{"compound": "Cu2O(100) slab with 5.6 bridge-bonded OH per nm² (native Cu oxide model)", "system": "reaction BuPO3H2 → O2P(OH)Bu* + H* (by O-H scission; BuPO3H2 = butylphosphonic acid), 10 Pa gas pressure, 1.43 nm² cell", "method": "transition-state theory on rev-vdW-DF2//r2SCAN+rVV10", "remark": "this method missed its lab check on sticking probabilities; a lower path may exist; with estimated vibrations", "log10(k/s⁻¹) from the adsorbed state at 250 °C": 8.0}
{"compound": "gas-phase reaction SiF4(NH3) → SiF4 + NH3", "method": "ωB97M(2)//PBE0-D3(BJ)", "remark": "not checked against measurements", "bond dissociation enthalpy, ΔH_298 [kJ/mol]": 31.4}
{"compound": "an O vacancy with added F near the interface of SiO2 on Si0.75Ge0.25(001) strained to Si", "system": "1.8 Å into the amorphous SiO2 from interface 1", "method": "HSE", "remark": "one site in one model; its depth differs with its charge; not checked against measurements", "passivation reaction energy relative to F2 molecules, with the Fermi level at Si0.75Ge0.25 midgap (negative if exothermic) [eV]": -3.61, "passivation reaction energy (negative if exothermic) from HF, releasing 1/2 H2 (Fermi level at mid-gap of Si0.75Ge0.25) [eV]": -0.71}
{"compound": "hydroxylated ZrO2(-111) in the monoclinic phase, with 4.5 bridging OH/nm²", "system": "MoCl5 adsorbed on a full inhibitor layer of bis(dimethylamino)dimethylsilane (bound by SiMe2(NMe2)2 + H* → SiC4H12N* + C2H7N; 2.3 per nm²), 10 Pa gas pressure, 1.33 nm² cell", "method": "transition-state theory on r2SCAN+rVV10", "remark": "not checked against measurements; the reference layer relaxed to a lower form; with estimated vibrations", "base-10 logarithm of the equilibrium fractional coverage of the intact adsorbate at 400 °C, without reactions": -10.3}
{"compound": "IrF6 adsorbed at the (011) face of IrSi with Si termination (axis convention b < a < c)", "method": "detailed balance with unit sticking on optB88-vdW//rev-vdW-DF2", "remark": "the same calculation in rev-vdW-DF2 missed its lab check on binding energies", "log10 k_des (s⁻¹) at 200 °C": -32.4, "log10 k_des (s⁻¹) at 300 °C": -24.0, "log10 k_des (s⁻¹) at 400 °C": -18.2}
{"compound": "low-density a-InGaZnO4 (ρ = 5.53 g/cm³)", "system": "O atom (bonded to 3 In at 2.04 to 2.16 Å), sample 7, generated by quenching, no defect introduced", "method": "LAK on r2SCAN geometries", "remark": "such values missed their lab check; a learned potential made the glass", "C_Q (e²qQ/h) of ¹⁷O [MHz]": 3.11}
{"compound": "the reaction CH3CH2CH2CH2* → CH3CH2CH2CH* + H* on Al/Rh-terminated RhAl(110)", "method": "harmonic transition-state theory on optB88-vdW//rev-vdW-DF2", "remark": "the same calculation in rev-vdW-DF2 missed its lab check on barriers", "log10(k1/s⁻¹), forward step, T = 200 °C": 5.6, "log10(k1/s⁻¹), forward step, T = 300 °C": 6.9, "log10(k1/s⁻¹), forward step, T = 400 °C": 7.9, "log₁₀(k_−1/s⁻¹), reverse step, per site with θ = 1 for each reacting adsorbate, T = 300 °C": 8.9}
{"compound": "amorphous indium gallium zinc oxide with an atomic ratio of In:Ga:Zn = 3:1:2", "system": "Zn atom (bonded to 5 O; to 4 O without the defect; 2.40 Å from the defect) at interstitial H (charge +1; as a hydroxyl; nearest metals Zn at 2.4 Å, In at 2.5 Å, In at 2.7 Å, Ga at 3.0 Å and In at 3.0 Å)", "method": "r²SCAN", "remark": "such values missed their lab check; a learned potential made the glass; the sign means little, as η is near 1", "C_Q (e²qQ/h) of ⁶⁷Zn [MHz]": -15.6, "quadrupole asymmetry parameter η": 0.94}